Q: What does rVV10 give for PuGe in Pnma?
A: The theoretical bandgap energy is 0.0 eV.